{"compound": "orthorhombic ZrGe2O6", "space_group": "C222", "method": "MACE-MPA-0 (machine-learned potential)", "highest zone-centre vibration of the computed cell [cm⁻¹]": 871.1}
{"compound": "B2 NiAl", "space_group": "Pm-3m", "method": "PET-OMat-S (machine-learned potential)", "highest zone-centre vibration of the computed cell [cm⁻¹]": 347.4}
{"compound": "In2Ga2Te3Se", "space_group": "Fmm2", "method": "PET-OMAD-S (machine-learned potential)", "highest zone-centre vibration of the computed cell [cm⁻¹]": 234.1}
{"compound": "orthorhombic ordered Ba0.5Sr0.25Ca0.25TiO3", "space_group": "Imm2", "method": "MACE-MPA-0 (machine-learned potential)", "highest zone-centre vibration of the computed cell [cm⁻¹]": 808.1}
{"compound": "tetragonal NaPb2LaTi4O12", "space_group": "P-42m", "method": "PBE", "highest zone-centre vibration of the computed cell [cm⁻¹]": 781.4, "hole mass (harmonic mean over directions) [m_e]": 1.171}
{"compound": "cubic LaPtSb", "space_group": "F-43m", "method": "MACE-MPA-0+D3(BJ) (machine-learned potential)", "highest zone-centre vibration of the computed cell [cm⁻¹]": 149.6}
{"compound": "In3Al3P3SbAs2", "space_group": "Pm", "method": "GFN1-xTB (tight binding)", "highest zone-centre vibration of the computed cell [cm⁻¹]": 411.9}
{"compound": "trigonal ordered Al0.5Ga0.5As", "space_group": "P3m1", "method": "r2SCAN", "highest zone-centre vibration of the computed cell [cm⁻¹]": 359.9}
{"compound": "orthorhombic ordered HgSe0.25S0.75", "space_group": "Pmm2", "method": "PBEsol", "highest zone-centre vibration of the computed cell [cm⁻¹]": 268.9}
{"compound": "tetragonal ordered Si0.75Ge0.25", "space_group": "P-4m2", "method": "GFN1-xTB (tight binding)", "highest zone-centre vibration of the computed cell [cm⁻¹]": 435.2, "energy of mixing from Ge and Si in the Fd-3m structure [meV/atom]": -71.53}
{"compound": "cubic ordered InSb0.75As0.25", "space_group": "P-43m", "method": "PBEsol", "remark": "doubtful", "highest zone-centre vibration of the computed cell [cm⁻¹]": 187.5}
{"compound": "cubic ordered CdTe0.75S0.25", "space_group": "P-43m", "method": "Stillinger-Weber (force field)", "highest zone-centre vibration of the computed cell [cm⁻¹]": 330.5}